First-principles data

I-42d CdSiAs2(110) on Pnma Nd2S3(100) by r2SCAN+rVV10 with HSE06 band edges (remark: 4f levels left out) => valence band offset of CdSiAs₂ with respect to Nd₂S₃ 1.29 eV, conduction band offset of CdSiAs₂ with respect to Nd₂S₃ 1.31 eV
CdCN₂(011̄2) [R3̄m]/MgSe(100) [Fm3̄m] interface by r2SCAN+rVV10 with HSE06 band edges => valence band offset of CdCN₂ with respect to MgSe -0.829 eV, conduction band offset of CdCN₂ with respect to MgSe 0.232 eV